Simulation summary

According to r2SCAN with spin–orbit coupling, mobile electrons in YBi(PO4)2 in I-4m2, no. 119 has a thermopower at room temperature for a doping level of 1e+18 cm⁻³ of -610 μV K⁻¹, a thermopower at room temperature for a doping level of 1e+19 cm⁻³ of -413 μV K⁻¹, a thermopower at room temperature for a doping level of 1e+20 cm⁻³ of -224 μV K⁻¹ and a thermopower at room temperature for a doping level of 1e+21 cm⁻³ of -97 μV K⁻¹.

At the r2SCAN+U level, grattarolaite (Fe3O3(PO4)) in R3m, no. 160 (at 300 K) shows a wavenumber below which vibrational modes carry 50% of the heat current of 75 cm^-1 and a wavenumber below which vibrational modes carry 90% of the heat current of 206 cm^-1.

At the HSE06 with spin–orbit coupling level, free holes in ZnAlPSe in R3m, no. 160 shows a thermopower at room temperature for a doping level of 1e+18 cm⁻³ of 504 μV K⁻¹, a thermopower at room temperature for a doping level of 1e+19 cm⁻³ of 313 μV K⁻¹, a thermopower at room temperature for a doping level of 1e+20 cm⁻³ of 151 μV K⁻¹ and a thermopower at room temperature for a doping level of 1e+21 cm⁻³ of 59 μV K⁻¹.

At the r2SCAN+rVV10 level, Mn2Ga2Se5 in P-3m1, no. 164 (at 300 K) shows a median MFP of heat-carrying phonons of 21 nm, a v_median of heat-carrying phonons of 1.9 km/s and a median τ of heat-carrying phonons of 11 ps.

According to r2SCAN with spin–orbit coupling, mobile electrons in half-Heusler HoNiBi (remark: The undoped crystal's own electrons and holes change the coefficient by 10 μV/K or more up to 10¹⁸ per cm³ at 300 K, up to 10²⁰ at 600 K and up to 10²⁰ at 900 K, and the second set's often at heavier doping and lower temperature too. Those values hang on the gap, and on giving electrons and holes the same relaxation time. In the DFT code and without spin-orbit coupling, HSE06 gives these bands a gap of 0.30 eV) has a thermopower at room temperature for a doping level of 1e+18 cm⁻³ of -404 μV K⁻¹, a thermopower at room temperature for a doping level of 1e+19 cm⁻³ of -413 μV K⁻¹, a thermopower at room temperature for a doping level of 1e+20 cm⁻³ of -219 μV K⁻¹ and a thermopower at room temperature for a doping level of 1e+21 cm⁻³ of -59 μV K⁻¹.

According to r2SCAN+U and HSE06, CaGe2VO7 in C2 has a peak electromechanical coupling k² of the shear thickness mode of 28.7 %, a largest thin-film piezoelectric coefficient e31,f of 2.48 C/m2 and a (e31,f²/ε)_max of 26.8 GPa.

According to r2SCAN meta-GGA, Zn2Ge2As3P in C2, no. 5 has a highest polar longitudinal optical phonon frequency of 367 cm^-1.

At the r2SCAN+rVV10 level, chalcopyrite ZnSnAs2 in I-42d shows a vibrational Helmholtz free energy at 50 K of 29 meV atom⁻¹, a vibrational Helmholtz free energy at 100 K of 24 meV atom⁻¹, a vibrational Helmholtz free energy at 200 K of 3 meV atom⁻¹, a vibrational Helmholtz free energy at 298 K of -29 meV atom⁻¹, a vibrational Helmholtz free energy at 600 K of -171 meV atom⁻¹ and a vibrational Helmholtz free energy at 1000 K of -418 meV atom⁻¹.

At the r2SCAN+U+rVV10 level, Rb3CrCl6 in R-3c, no. 167 (at 300 K) shows a wavenumber below which vibrational modes carry 50% of the heat current of 24 cm^-1 and a wavenumber below which vibrational modes carry 90% of the heat current of 70 cm^-1.

At the HSE06 with spin–orbit coupling level, mobile electrons in YBiO3 in R3c, no. 161 shows a thermopower at 600 K for a doping level of 1e+18 cm⁻³ of -658 μV K⁻¹, a thermopower at 600 K for a doping level of 1e+19 cm⁻³ of -460 μV K⁻¹, a thermopower at 600 K for a doping level of 1e+20 cm⁻³ of -266 μV K⁻¹ and a thermopower at 600 K for a doping level of 1e+21 cm⁻³ of -100 μV K⁻¹.

According to HSE06 with spin–orbit coupling, holes in pyrite-type NiAs2 in Pa-3 has a peak τ-scaled power factor σS²/τ at room temperature of 15 ×10¹⁰ W/(m K² s), a peak τ-scaled power factor σS²/τ at 600 K of 45 ×10¹⁰ W/(m K² s) and a peak τ-scaled power factor σS²/τ at 900 K of 66 ×10¹⁰ W/(m K² s).

At the r2SCAN with spin–orbit coupling level, free holes in Ba2CaWN4 in Fddd, no. 70 shows a thermopower at 900 K for a doping level of 1e+18 cm⁻³ of 725 μV K⁻¹, a thermopower at 900 K for a doping level of 1e+19 cm⁻³ of 526 μV K⁻¹, a thermopower at 900 K for a doping level of 1e+20 cm⁻³ of 328 μV K⁻¹ and a thermopower at 900 K for a doping level of 1e+21 cm⁻³ of 134 μV K⁻¹.